Computed values

Within r²SCAN + SOC, holes in Ca3La4O9 (R3) is found to have a thermopower at 900 K for a doping level of 1e+18 cm⁻³ of 804 μV K⁻¹, a thermopower at 900 K for a doping level of 1e+19 cm⁻³ of 606 μV K⁻¹, a thermopower at 900 K for a doping level of 1e+20 cm⁻³ of 408 μV K⁻¹ and a thermopower at 900 K for a doping level of 1e+21 cm⁻³ of 210 μV K⁻¹. Electrons as charge carriers in minrecordite C2CaO6Zn was studied in r²SCAN + SOC, where its thermopower at 900 K for a doping level of 1e+18 cm⁻³ equals -651 μV K⁻¹, its thermopower at 900 K for a doping level of 1e+19 cm⁻³ equals -454 μV K⁻¹, its thermopower at 900 K for a doping level of 1e+20 cm⁻³ equals -259 μV K⁻¹ and its thermopower at 900 K for a doping level of 1e+21 cm⁻³ equals -95 μV K⁻¹. Within r²SCAN + SOC, holes in iridarsenite (As2Ir) (P21/c, no. 14) (remark: The undoped crystal's own electrons and holes change the coefficient by 10 μV/K or more up to 10¹⁸ per cm³ at 900 K, and the second set's often at heavier doping and lower temperature too. Those values hang on the gap, and on giving electrons and holes the same relaxation time. r2SCAN usually makes a gap too narrow. HSE06 gives these bands a gap of 1.28 eV) is found to have a thermopower at 900 K for a doping level of 1e+18 cm⁻³ of 466 μV K⁻¹, a thermopower at 900 K for a doping level of 1e+19 cm⁻³ of 528 μV K⁻¹, a thermopower at 900 K for a doping level of 1e+20 cm⁻³ of 341 μV K⁻¹ and a thermopower at 900 K for a doping level of 1e+21 cm⁻³ of 165 μV K⁻¹. Within HSE06 + SOC, electrons as charge carriers in As6O24SrZr4 (R-3, no. 148) is found to have a thermopower at 900 K for a doping level of 1e+18 cm⁻³ of -775 μV K⁻¹, a thermopower at 900 K for a doping level of 1e+19 cm⁻³ of -576 μV K⁻¹, a thermopower at 900 K for a doping level of 1e+20 cm⁻³ of -378 μV K⁻¹ and a thermopower at 900 K for a doping level of 1e+21 cm⁻³ of -182 μV K⁻¹. Within r²SCAN + SOC, holes in K4BaU3O12 (Im-3m) is found to have a thermopower at 900 K for a doping level of 1e+18 cm⁻³ of 717 μV K⁻¹, a thermopower at 900 K for a doping level of 1e+19 cm⁻³ of 519 μV K⁻¹, a thermopower at 900 K for a doping level of 1e+20 cm⁻³ of 322 μV K⁻¹ and a thermopower at 900 K for a doping level of 1e+21 cm⁻³ of 133 μV K⁻¹. Within HSE06 + SOC, holes in Cl4Cs2Yb (I4/mmm, no. 139) (remark: The holes are so heavy that they may hop rather than move in bands, which the calculation assumes) is found to have a thermopower at 900 K for a doping level of 1e+18 cm⁻³ of 875 μV K⁻¹, a thermopower at 900 K for a doping level of 1e+19 cm⁻³ of 676 μV K⁻¹, a thermopower at 900 K for a doping level of 1e+20 cm⁻³ of 478 μV K⁻¹ and a thermopower at 900 K for a doping level of 1e+21 cm⁻³ of 278 μV K⁻¹. Within HSE06 + SOC, holes in Cu2S4TaTl (Ama2, no. 40) is found to have a thermopower at 900 K for a doping level of 1e+18 cm⁻³ of 768 μV K⁻¹, a thermopower at 900 K for a doping level of 1e+19 cm⁻³ of 569 μV K⁻¹, a thermopower at 900 K for a doping level of 1e+20 cm⁻³ of 372 μV K⁻¹ and a thermopower at 900 K for a doping level of 1e+21 cm⁻³ of 180 μV K⁻¹. Within HSE06 + SOC, electrons as charge carriers in BaPdSi (P213, no. 198) is found to have a thermopower at 900 K for a doping level of 1e+18 cm⁻³ of 22 μV K⁻¹, a thermopower at 900 K for a doping level of 1e+19 cm⁻³ of 22 μV K⁻¹, a thermopower at 900 K for a doping level of 1e+20 cm⁻³ of 22 μV K⁻¹ and a thermopower at 900 K for a doping level of 1e+21 cm⁻³ of 15 μV K⁻¹. Within HSE06 + SOC, electrons in BaCuScSe3 (Cmcm) is found to have a thermopower at 900 K for a doping level of 1e+18 cm⁻³ of -584 μV K⁻¹, a thermopower at 900 K for a doping level of 1e+19 cm⁻³ of -387 μV K⁻¹, a thermopower at 900 K for a doping level of 1e+20 cm⁻³ of -199 μV K⁻¹ and a thermopower at 900 K for a doping level of 1e+21 cm⁻³ of -68 μV K⁻¹. Electrons as charge carriers in cubic O2Th was studied in r²SCAN + SOC, where its thermopower at 900 K for a doping level of 1e+18 cm⁻³ equals -904 μV K⁻¹, its thermopower at 900 K for a doping level of 1e+19 cm⁻³ equals -706 μV K⁻¹, its thermopower at 900 K for a doping level of 1e+20 cm⁻³ equals -507 μV K⁻¹ and its thermopower at 900 K for a doping level of 1e+21 cm⁻³ equals -308 μV K⁻¹. Within HSE06 + SOC, holes in ClO4Tl (Pnma, no. 62) is found to have a thermopower at 900 K for a doping level of 1e+18 cm⁻³ of 768 μV K⁻¹, a thermopower at 900 K for a doping level of 1e+19 cm⁻³ of 570 μV K⁻¹, a thermopower at 900 K for a doping level of 1e+20 cm⁻³ of 373 μV K⁻¹ and a thermopower at 900 K for a doping level of 1e+21 cm⁻³ of 188 μV K⁻¹. Electrons as charge carriers in GeSb2Te4 (R3m, no. 160) was studied in r²SCAN + SOC (remark: The undoped crystal's own electrons and holes change the coefficient by 10 μV/K or more up to 10¹⁹ per cm³ at 300 K, up to 10²⁰ at 600 K and up to 10²⁰ at 900 K, and the second set's often at heavier doping and lower temperature too. Those values, of which some even have their sign reversed, hang on the overlap, and on giving electrons and holes the same relaxation time. r2SCAN can close a real gap. HSE06 gives these bands no gap), where its thermopower at 900 K for a doping level of 1e+18 cm⁻³ equals 24 μV K⁻¹, its thermopower at 900 K for a doping level of 1e+19 cm⁻³ equals 14 μV K⁻¹, its thermopower at 900 K for a doping level of 1e+20 cm⁻³ equals -83 μV K⁻¹ and its thermopower at 900 K for a doping level of 1e+21 cm⁻³ equals -121 μV K⁻¹.